Calculated properties

| compound | space group | case | method | remark | result |
|---|---|---|---|---|---|
| Ba1 Cr1 F6 | R-3m | -1% biaxial strain parallel to (0001) | r²SCAN+SOC | doubtful: the run may have ended in a false, metastable or unconverged electronic or spin state | density of states N(E) averaged over approximately E_F ± 0.2 eV 0.625 states/eV per atom |
| Mn1 O6 Pd2 Pt1 | Cmmm | - | DFT (PBEsol) | - | density of states N(E) averaged over approximately E_F ± 0.2 eV 0.402 states/eV per atom; degree of spin polarisation around E_F -39.81 %; largest single-site spin moment (m_max) 3.412 Bohr magnetons |
| Sb1 Ta1 Ti1 | I4/mmm | +5.4% [001]/[110] shear strain | HSE03 | - | density of states N(E) averaged over approximately E_F ± 0.2 eV 0.462 states/eV per atom; energy difference ΔE with respect to the unstrained lattice 6.325 meV atom⁻¹; shearing stress 1.954 GPa |
| C1 Sb2 Sc2 Y2 | I4/mmm | - | DFT (PBEsol) | - | density of states N(E) averaged over approximately E_F ± 0.2 eV 0.910 states/eV per atom; shear modulus (VRH average) 48.33 GPa; Young's modulus (Voigt–Reuss–Hill average) 122.3 GPa; single-crystal elastic constant C11 175.3 GPa; single-crystal elastic constant C12 43.00 GPa; single-crystal elastic constant C13 41.16 GPa |
| Al1 Ge1 Mn1 | P4/nmm | in the unit cell of MnCoAl | PBEsol+SOC | - | density of states N(E) averaged over approximately E_F ± 0.2 eV 0.520 states/eV per atom |
| C1 Si1 Sn2 | P3m1 | +2% strain applied along the [0001] axis | DFT (r2SCAN) | - | density of states N(E) averaged over approximately E_F ± 0.2 eV 0.173 states/eV per atom; ⟨v_F⟩ 3.632 10⁵ m/s |
| Cu1 Mg4 Si1 | I422 | - | r²SCAN+D4 | - | density of states N(E) averaged over approximately E_F ± 0.2 eV 0.331 states/eV per atom |
| Hf3 S3 Se2 Te1 | P3m1 | - | DFT (LDA) | - | density of states N(E) averaged over approximately E_F ± 0.2 eV 0.211 states/eV per atom |
| Ag1 Ca1 In1 | I4/mmm | - | r²SCAN+SOC | - | density of states N(E) averaged over approximately E_F ± 0.2 eV 0.370 states/eV per atom |
| Hg1 Mn3 S3 Te1 | Pmm2 | in the unit cell of Mg3HgS3Te | optB86b-vdW | - | density of states N(E) averaged over approximately E_F ± 0.2 eV 0.235 states/eV per atom; degree of spin polarisation around E_F -38.69 %; largest single-site spin moment (m_max) 4.363 Bohr magnetons |
| ordered Zr0.25Ti0.75Au | P4mm | - | HISS | - | density of states N(E) averaged over approximately E_F ± 0.2 eV 0.399 states/eV per atom |
| ordered Zr0.5Hf0.5Ru | Fm-3m | - | SCAN | - | density of states N(E) averaged over approximately E_F ± 0.2 eV 0.177 states/eV per atom; ⟨v_F⟩ 4.671 10⁵ m/s |
| Co1 Ru5 Ta2 | I4/mmm | - | r²SCAN+SOC | - | density of states N(E) averaged over approximately E_F ± 0.2 eV 1.053 states/eV per atom |
| Ba1 Pd1 Sr3 | I4mm | - | r²SCAN+D3(BJ)-ATM | - | density of states N(E) averaged over approximately E_F ± 0.2 eV 0.657 states/eV per atom |
| C1 Ge1 Si6 | P-42m | in the unit cell of SnSi6C | MS2 | - | density of states N(E) averaged over approximately E_F ± 0.2 eV 0.026 states/eV per atom |
| Ir1 Rh1 | P-6m2 | - | DFT (LDA) | - | density of states N(E) averaged over approximately E_F ± 0.2 eV 1.342 states/eV per atom; ⟨v_F⟩ 4.476 10⁵ m/s |